DFT results

Q: What does DFT (r2SCAN) give for the (10-10) surface plane of trigonal Ti6Al2N (space group P-3m1, trigonal) (TiAl termination above 2 Ti)?
A: The mean in-plane tensile surface stress is 1.7 N/m.

Task: estimate the DFT (r2SCAN) result for the (0 0 1) surface plane of orthorhombic ErPdP (space group Pnma, orthorhombic) (Pd termination above P).
Answer: mean in-plane tensile surface stress 1.1 N/m

Q: What does DFT (r2SCAN) give for the (0 0 1) surface plane of monoclinic BaHf2O5 (space group C2/m, monoclinic) (half a layer of Ba termination above O)?
A: The mean in-plane tensile surface stress is 2.1 N/m.

Q: What does r²SCAN+rVV10 give for the (0001) surface plane of rhombohedral CsEuS2 (space group R-3m, rhombohedral) (half a layer of Cs termination above S)?
A: The mean in-plane tensile surface stress is 0.1 N/m.

Q: What does r²SCAN+rVV10 give for the (1 0 -4) surface plane of monoclinic ReO2F3 (space group P2_1/c, monoclinic) (OF (out of ReO2F2) termination above ReOF (out of ReO2F2) and F)?
A: The mean in-plane tensile surface stress is 0.0 N/m.

Q: What does DFT (r2SCAN) give for the (1 1 2) surface plane of orthorhombic HoRu2SiC (space group Cmcm, orthorhombic) (Ru termination above Si)?
A: The mean in-plane tensile surface stress is 2.0 N/m.

Q: What does DFT (r2SCAN) give for the (0 1 0) surface plane of monoclinic Cu2GeS3 (CuGeS2 termination above Cu2S2)?
A: The mean in-plane tensile surface stress is 0.7 N/m.

Q: What does DFT (r2SCAN) give for the (0 0 1) surface plane of orthorhombic Fe3Ni2 (space group Immm, orthorhombic) (Fe termination above Ni, Fe and Ni)?
A: The mean in-plane tensile surface stress is -1.7 N/m.

Task: estimate the DFT (r2SCAN) result for the (001) surface of Sc3P (space group Pnma) (ending in 3 Sc over P).
Answer: mean in-plane tensile surface stress 0.8 N/m

Task: estimate the r²SCAN+rVV10 result for the (0 1 -2) surface plane of triclinic GeVTe3 (space group P-1, triclinic) (Te termination above Ge).
Answer: mean in-plane tensile surface stress 0.4 N/m

Task: estimate the r²SCAN+rVV10 result for the (1 0 0) surface plane of monoclinic Ag2ZrTe3 (space group C2/m, monoclinic) (Ag termination above Te).
Answer: mean in-plane tensile surface stress -0.3 N/m

Q: What does DFT (r2SCAN) give for the (1 1 0) surface plane of cubic Sc6Mg2N (space group Fm-3m, cubic) (2 Sc termination above Sc2Mg2N)?
A: The mean in-plane tensile surface stress is 0.6 N/m.

Task: estimate the DFT (r2SCAN) result for the (0 1 0) surface plane of orthorhombic Tb3Ru2Ge3 (space group Cmcm, orthorhombic) (2 Tb termination above 2 Ge).
Answer: mean in-plane tensile surface stress 0.8 N/m

Q: What does DFT (r2SCAN) give for the (10-11) surface plane of epsilon-TaN (space group P-62m, hexagonal) (N termination above Ta)?
A: The mean in-plane tensile surface stress is 3.0 N/m.

Task: estimate the DFT (r2SCAN) result for the (011) surface of Y5ScIn6 (space group Immm) (ending in half a plane of Y over In, Y and In).
Answer: mean in-plane tensile surface stress 1.2 N/m

Q: What does DFT (r2SCAN) give for the (010) surface of SrPd (space group Cmcm) (ending in Sr over Pd)?
A: The mean in-plane tensile surface stress is 0.9 N/m.